First-principles data

bare Ru(0001), C atom (bonded to 2 H, N and C; C-N 1.47 Å, C-C 1.53 Å; one of 3 alike) of intact adsorbed Zr(NEtMe)4, coverage 0.63 per nm² | r2SCAN ΔSCF on r2SCAN+rVV10 geometries (remark: not checked against measurements) | core-level C 1s binding-energy shift (relative to C bonded to 2 H, N and C in gaseous Zr(NEtMe)4, after adding the adsorbate-free surface's work function) -0.32 eV | initial-state part of the C 1s shift (relative to C bonded to 2 H, N and C in gaseous Zr(NEtMe)4, after adding the adsorbate-free surface's work function) 2.21 eV | final-state (screening) part of the C 1s shift (relative to C bonded to 2 H, N and C in gaseous Zr(NEtMe)4, after adding the adsorbate-free surface's work function) -2.53 eV
clean C54-TiSi$_2$(001) slab, C atom (bonded to 3 H and N; one of 6 alike) of intact adsorbed ZrCp(NMe2)3, surface coverage 0.64 nm⁻² | RPBE ΔSCF on r2SCAN+rVV10 geometries (remark: not checked against measurements; the thin slab distorts; the surface is metastable, as it has a lower form; at best metastable, as a reacted form is lower) | C 1s XPS chemical shift vs. C bonded to 3 H and N in gas-phase CpZr[N(CH3)2]3 (adsorbate-free surface work function added) -1.23 eV
(111) surface of platinum with 25% of its fcc hollows occupied by oxygen in a 2×2 superstructure, C atom (in C9H15Pt; bonded to 3 C and Pt) of the adsorbed product of the step Pt(MeCp)Me3 → C9H15Pt* + H* (Pt(MeCp)Me3 dissociates at a C-H bond of the ring's methyl), surface coverage 0.94 nm⁻² | PBEsol ΔSCF on r2SCAN+rVV10 geometries (remark: not checked against measurements; the program warned about the relaxation's electronic state; the product may have lower forms) | core-level C 1s binding-energy shift (relative to C bonded to 3 C and Pt in gaseous Pt(MeCp)Me3, after adding the adsorbate-free surface's work function) -0.27 eV
OH-terminated m-HfO$_2$(-111) (terminal OH: 2.3 nm⁻², bridging OH: 2.3 nm⁻²), C atom (bonded to 3 H and N; one of 4 alike) of intact adsorbed W(NtBu)2(NMe2)2, surface coverage 0.57 nm⁻² | PBEsol ΔSCF on r2SCAN+rVV10 geometries (remark: not checked against measurements; at best metastable, as a reacted form is lower) | C 1s core-level shift relative to C bonded to 3 H and N in gas-phase W(NtBu)2(NMe2)2 -1.02 eV
TiO$_2$(001) (anatase, hydroxylated, terminal OH at 4.7 nm⁻²), C atom (in C8H24N4Ta; bonded to 3 H and N; one of 8 alike) of the adsorbed product of the step O-H* + Ta(NMe2)5 → O-Ta(NMe2)4* + HNMe2, surface coverage 0.78 nm⁻² | PBEsol ΔSCF on r2SCAN+rVV10 geometries (remark: not checked against measurements; the real surface's full reconstruction is left out; the product may have lower forms) | core-level C 1s binding-energy shift relative to C bonded to 3 H and N in gaseous Ta(NMe2)5 0.58 eV
clean Co(0001) surface, C atom (bonded to 3 H and C) of intact adsorbed BuOH, surface coverage 1.19 nm⁻² | RPBE ΔSCF on r2SCAN+rVV10 geometries (remark: not checked against measurements; the hole is probably overscreened in this small cell) | core-level C 1s binding-energy shift (relative to C bonded to 3 H and C in gaseous BuOH, after adding the adsorbate-free surface's work function) -0.78 eV
a-SiO$_2$ with F coverage of 4.1 nm⁻², C atom (bonded to H and 2 C; one of 3 alike) of intact adsorbed pyridine, surface coverage 0.69 nm⁻² | HSE06 ΔSCF on r2SCAN+rVV10 geometries (remark: not checked against measurements; one small patch, and a learned potential made the glass; the surface is metastable, as it has a lower form) | ΔE$_B$(C 1s) vs. C bonded to H and 2 C in pyridine gas, averaged over 3 such atoms 0.84 eV
clean Cu(111) surface, C atom (bonded to 3 H and O; C-O 1.42 Å; one of 2 alike) of intact adsorbed Al(OMe)3, surface coverage 1.14 nm⁻² | PBEsol ΔSCF on r2SCAN+rVV10 geometries (remark: not checked against measurements) | core-level C 1s binding-energy shift (relative to C bonded to 3 H and O in gaseous Al(OMe)3, after adding the adsorbate-free surface's work function) -1.59 eV
clean Mo(110) surface, C atom (in C14H20HfO; bonded to H, 2 C and Hf; one of 3 alike) of reacted Hf(MeCp)2Me(OMe) (rearranged), surface coverage 0.65 nm⁻² | RPBE ΔSCF on r2SCAN+rVV10 geometries (remark: not checked against measurements; other products may be lower) | core-level C 1s binding-energy shift (relative to C bonded to H, 2 C and Hf in gaseous Hf(MeCp)2Me(OMe), a weighted mean over 8 such atoms, after adding the adsorbate-free surface's work function) -0.70 eV
clean W(110) surface, C atom (in C8H23HfN4; bonded to 2 H and N, and to 3 W of the surface) of reacted Hf(NMe2)4 (split into C8H23HfN4 (on W) and H (on W)), surface coverage 0.88 nm⁻² | RPBE ΔSCF on r2SCAN+rVV10 geometries (remark: not checked against measurements; other products may be lower) | core-level C 1s binding-energy shift (relative to C bonded to 3 H and N in gaseous Hf(NMe2)4, a mean over 8 such atoms, after adding the adsorbate-free surface's work function) -0.69 eV
bare monoclinic-phase ZrO$_2$ (-111) substrate, C atom (bonded to 3 H and N; one of 6 alike) of intact adsorbed ZrCp(NMe2)3, surface coverage 0.75 nm⁻² | PBEsol ΔSCF on r2SCAN+rVV10 geometries (remark: not checked against measurements) | C 1s CLS w.r.t. C coordinated to 3 H and 1 N in the free CpZr(NMe2)3 molecule -0.25 eV
clean Al(111) surface, C atom (bonded to 2 H and C, and to Al of the surface; one of 2 alike) of intact adsorbed C2H4, surface coverage 0.91 nm⁻² | r2SCAN ΔSCF on r2SCAN+rVV10 geometries (remark: not checked against measurements) | vacuum-referenced C 1s binding-energy shift (work function of the adsorbate-free surface added) vs. gas-phase C$_2$H$_4$ (C bonded to 2 H and C) -3.76 eV | C 1s core-level shift in the initial-state approximation (referenced to C bonded to 2 H and C in gas-phase C$_2$H$_4$, with the pre-adsorption work function added) -0.37 eV | final-state contribution ΔE$_{final}$ to the C 1s BE shift from C bonded to 2 H and C in gaseous C$_2$H$_4$ (vacuum-referenced by adding the adsorbate-free surface's work function) -3.39 eV
bare AlN(10-10), C atom (in C6H14N; bonded to 3 H and C; C-C 1.54 Å; one of 2 alike) of the adsorbed product of the step SiH3(NiPr2) → SiH3* + NiPr2*, coverage 1.08 per nm² | HSE06 ΔSCF on r2SCAN+rVV10 geometries (remark: not checked against measurements; the product may have lower forms) | BE(C 1s) − BE(C 1s, C bonded to 3 H and C in SiH$_3$(NiPr$_2$) gas) -0.51 eV
bare Ir(111), C atom (in C11H10Co2O5; bonded to O and Co; one of 3 alike) of the adsorbed product of the step CCTBA → CO* + C11H10Co2O5* (CCTBA dissociates at its Co-C bond), coverage 0.98 per nm² | r2SCAN ΔSCF on r2SCAN+rVV10 geometries (remark: not checked against measurements; the product may have lower forms; a charge-transfer final state, so the main line may lie higher) | core-level C 1s binding-energy shift (relative to C bonded to O and Co in gaseous CCTBA, a mean over 6 such atoms, after adding the adsorbate-free surface's work function) -1.47 eV | final-state (screening) part of the C 1s shift (relative to C bonded to O and Co in gaseous CCTBA, a mean over 6 such atoms, after adding the adsorbate-free surface's work function) -1.93 eV
clean TiN(100) surface, C atom (in C4H10O3P; bonded to 2 H and 2 C; one of 2 alike) of reacted BuPO3H2 (split into C4H10O3P (on Ti) and H (on Ti)), surface coverage 0.56 nm⁻² | PBEsol ΔSCF on r2SCAN+rVV10 geometries (remark: not checked against measurements; other products may be lower; the hole is probably overscreened in this small cell; a charge-transfer final state, so the main line may lie higher) | core-level C 1s binding-energy shift (relative to C bonded to 2 H and 2 C in gaseous BuPO3H2, a mean over 2 such atoms, after adding the adsorbate-free surface's work function) -1.78 eV
bixbyite Y$_2$O$_3$(111) fluorinated to 3.1 bridge-bonded F atoms nm⁻², C atom (in C3H9Si; bonded to 3 H and Si; C-Si 1.85 Å) of reacted SiMe3Cl (split into C3H9Si (on O) and Cl (on Y)), surface coverage 0.52 nm⁻² | PBEsol ΔSCF on r2SCAN+rVV10 geometries (remark: not checked against measurements; other products may be lower) | shift of the carbon 1s binding energy from that of carbon bonded to 3 H and one Si in trimethylsilyl chloride vapour -1.20 eV